Computed values

amorphous As2Se3, reaction As-As + H2 → As-H + H-As of one molecule with one As-As bond, at one 2.54 Å bond picked as typical, with the attacked As bonded to 2 Se and 1 As, and the leaving As to 2 Se and 1 As at angles of 86° and 96° to the bond, in the product / r2SCAN+rVV10 (remark: a learned potential made the glass) / distance d between the As at the site of attack and the leaving As 3.34 Å / distance of the molecule's attacking hydrogen atom from the attacked arsenic atom 1.54 Å / internuclear distance r between the attacking and transferred H atoms of the molecule 3.95 Å / As(leaving)–H(transferred) distance 1.53 Å